[r2SCAN meta-GGA] 4H-SiC (P63mc) doped with 7.6×10²⁰ cm⁻³ B (1.56% of the C sublattice), uncharged dopants in a regular array, each on a quasi-cubic site next to 4 silicon atoms, r2SCAN lattice as before doping, 3m symmetry at the dopant, SOC ignored (remark: not checked against measurements; another form is close in energy, and other methods may prefer it; its carriers are neither clearly free nor bound): spin magnetic moment at the B site = 0.03 μ_B, magnetic moment on the nearest neighbors of B = 0.01 μ_B